DFT results

Q: What does optB88-vdW//rev-vdW-DF2 give for Si(CH3)(OC(CH3)(CHC(CH3)(O))) adsorbed on the Co(0001) surface (remark: the same calculation in rev-vdW-DF2 missed its lab check)?
A: The E_form using CH4, SiH4, H2O and H2 gases as references is 2.90 eV.

Q: What does HISS give for a single O2 molecule in an interstitial position in low-density (5.53 g/cm³) amorphous InGaZnO4 (void-adjacent site where it sits as triplet O2 in charge state 0, neither O bonded to a metal, EF at the CBM, relative to O2 gas) (remark: a learned potential made the glass; not checked against measurements, and a related check on crystals missed; without dispersion; one site in one model)?
A: The defect formation energy, q = 0 is 0.54 eV and the defect formation energy, q = -1 is -0.53 eV.

Q: What does RPBE//rev-vdW-DF2 give for SiH3SiH2_ad on the Si termination of tetragonal MoSi2(112) already bearing Mo adatoms at an areal density of 19.4 nm⁻² (1.24 nm² surface supercell) (remark: the same calculation in rev-vdW-DF2 missed its lab check on clean surfaces; a pose with a barely broken bond is lower; an adsorbed state may be short-lived)?
A: The formation energy relative to SiH4(g) and H2(g) is -2.50 eV and the change in adsorption energy relative to the clean surface (positive = weaker binding) is -2.13 eV.

Q: What does rev-vdW-DF2 give for cyclo[CCCHCHCHCH](ads) on Ru(10-11) (remark: this method missed its lab check)?
A: The formation energy relative to CH4(g) and H2(g) is 4.75 eV.

Q: What does RPBE//rev-vdW-DF2 give for CH3CH2CH2 adsorbed on CoSi2(110) exposing both Co and Si atoms (remark: the same calculation in rev-vdW-DF2 missed its lab check)?
A: The formation energy relative to CH4(g) and H2(g) is 2.28 eV.

Q: What does HISS give for an O vacancy near the interface of amorphous SiO2 on amorphous InGaZnO4 (1.2 Å into the amorphous InGaZnO4 from interface 2, at a site bonded to 3 In, Fermi level at the VBM of amorphous InGaZnO4, against O2 molecules) (remark: one site in one model; an unsure charge correction; not checked against measurements)?
A: The formation energy (q = -1) is 7.82 eV.

Q: What does rev-vdW-DF2 give for the CH3C(CH)N/Cu(111) adsorption system (remark: this method missed its lab check)?
A: The ΔE_form with CH4, NH3 and H2 gases as the energy reference is 4.48 eV.

Q: What does HSE06 give for near-interfacial V_O in an amorphous Al2O3/SiO2 bilayer, both layers amorphous (4.1 Å into the amorphous Al2O3 from interface 2, site bonded to 3 Al, EF at the VBM of amorphous Al2O3, vs. O2 molecules) (remark: one site in one model; not checked against measurements)?
A: The formation energy (q = 0) is 6.25 eV.

Q: What does HSE06 (relaxed in HSE06) give for F interstitial in 1:2:1 (In:Ga:Zn) amorphous In-Ga-Zn oxide (at a site where it rests at charge -1 as a fluoride ion, with F bonded to Ga at 2.11 Å, Zn at 2.12 Å, Ga at 2.34 Å, In at 2.49 Å, Fermi level at the conduction band minimum, against ½F2) (remark: a learned potential made the glass; not checked against measurements; one site in one model)?
A: The defect formation energy, q = -1 is -3.01 eV.

Q: What does DD-PBE0 give for interstitial O2 in a-InGaZnO with In:Ga:Zn = 2:1:1 (site: beside a void, species at charge 0: triplet O2, metal bonds: In at 2.43 Å for one O and none for the other, Fermi level: CBM, reference: O2 gas) (remark: a learned potential made the glass; not checked against measurements, and a related check on crystals missed; without dispersion; one site in one model)?
A: The defect formation energy, q = 0 is 1.15 eV, the defect formation energy, q = -1 is -0.07 eV and the defect formation energy, q = -2 is -0.68 eV.

Q: What does HISS give for an O vacancy close to the interface between SiO2 and the underlying Si3N4 (0.2 Å into the amorphous Si3N4 from interface 1, site bonded to 2 Si, EF at the VBM of amorphous Si3N4, vs. O2 molecules) (remark: one site in one model; not checked against measurements)?
A: The formation energy (q = 0) is 5.50 eV.

Task: estimate the optB88-vdW//rev-vdW-DF2 result for Ir(cyclo[C(CH2)CHCHCHCH])(cod) adsorbed on Ir(111) (cod: 1,5-cyclooctadiene) (remark: the same calculation in rev-vdW-DF2 missed its lab check).
Answer: formation energy, ΔE_form, using solid Ir, CH4 gas and H2 gas as references 11.21 eV

Q: What does optB88-vdW//rev-vdW-DF2 give for MoI2 adsorbed on Mo(110) precovered with 10.7 N per nm² (1.12 nm² cell) (remark: the same calculation in rev-vdW-DF2 missed its lab check on clean surfaces; the surface itself rearranges; the layer has a lower arrangement that the search missed)?
A: The formation energy, ΔE_form, using solid Mo, HI gas and H2 gas as references is -3.57 eV.

Task: estimate the DD-PBE0 result for one N atom replacing one O atom in amorphous Ga-Zn oxide (Ga:Zn atomic ratio 5:1) (relative to half a molecule each of N2 and O2, electron chemical potential at the CBM, O site originally bonded to Ga at 1.82, 1.84 and 1.95 Å) (remark: a learned potential made the glass; not checked against measurements, and a related check on crystals missed; a single hole may be bound too weakly; one site in one model; may include the glass's own relaxation).
Answer: defect formation energy, q = 0 4.58 eV

Task: estimate the HSE06 result for F interstitial in 3:2:1 (In:Ga:Zn) amorphous In-Ga-Zn oxide (site of a twofold-coordinated fluoride anion at charge -1, F–In distances of 2.18 and 2.38 Å, Fermi energy at the conduction band edge, with respect to ½F2) (remark: a learned potential made the glass; not checked against measurements; one site in one model).
Answer: defect formation energy, q = -1 -2.81 eV

Task: estimate the optB88-vdW//rev-vdW-DF2 result for OSiO adsorbed on Al3Sc(111) exposing both Al and Sc atoms (remark: the same calculation in rev-vdW-DF2 missed its lab check).
Answer: ΔE_form with H2O, SiH4 and H2 gases as the energy reference -3.50 eV